Simulation summary

Q: What does hybrid DFT (HSE06) give for Zn4PtO5 [P42/mmc]?
A: The calculated minimum direct energy gap is 1.52 eV and the calculated energy gap including spin-orbit interaction is 0.36 eV.

Q: What does r2SCAN+rVV10 give for As2 Ca1 Cd2 Se2 Sr2 [R-3m, no. 166]?
A: The net magnetic moment μ is 0.0 Bohr magnetons per atom.

Task: estimate the r2SCAN+rVV10 result for N18 Ti17 [P3m1, no. 156].
Answer: atomic volume 9 Å³ per atom

Q: What does DFT (r2SCAN) give for Sr3Ir8Ge7Si [P4mm]?
A: The atomic volume is 19 Å³ per atom.

Task: estimate the DFT (r2SCAN) result for B14 Ca6 O42 Tc1 Zr7 [P1, no. 1].
Answer: volumetric mass density 3.82 g/cc, energy relative to the most stable decomposition products 67 meV atom⁻¹ and cohesive energy per atom 6.82 eV atom⁻¹

Task: estimate the DFT (r2SCAN) result for LiFe3Ir4 [P4/mmm].
Answer: maximum local magnetic moment 3.38 μ_B, Js 0.00 T, abs((N_↑ − N_↓)/(N_↑ + N_↓)) at EF 0.00 % and E(lowest non-FM order) − E(FM) -39 meV per magnetic atom

Task: estimate the revTPSS result for Al2 Ca2 Ir1 Pd7 [Pmmm, no. 47].
Answer: formation energy per atom -0.5 eV atom⁻¹

Q: What does DFT (r2SCAN) give for Nb2AuSi2Sb2 [P-4m2]?
A: The volumetric mass density is 8.23 g/cc, the energy relative to the most stable decomposition products is 144 meV atom⁻¹, the cohesive energy per atom is 4.64 eV atom⁻¹ and the electronic density of states at the Fermi level N(EF) is 0.41 per eV per atom.

Q: What does DFT (r2SCAN) give for Al3 O12 Sm3 V2 [Ia-3d, no. 230] (remark: 4f moments left out; the magnetic order is undecided)?
A: The maximum local magnetic moment is 1.55 μ_B, the Js is 0.20 T and the E(lowest non-FM order) − E(FM) is 1 meV per magnetic atom.

Q: What does DFT (r2SCAN) give for B4 Bi2 Zr3 [P-6m2, no. 187]?
A: The atomic volume is 17 Å³ per atom.

Task: estimate the the study of adsorption in HSE06+D4 (starting from r2SCAN's structures) result for the (0001) surface of NiGeTeO6 [P312] (slab: large).
Answer: HSE06-D4 adsorption energy of OH 1.50 eV

Task: estimate the DFT (r2SCAN) result for Ga3 Ho6 Ni13 [R-3m, no. 166].
Answer: volumetric mass density 9.71 g/cc, energy relative to the most stable decomposition products 10 meV atom⁻¹ and electronic density of states at the Fermi level N(EF) 0.53 per eV per atom